First-principles data

* InSnO3 (No. 162): DFT (PBEsol) mean electron effective mass 0.20 electron masses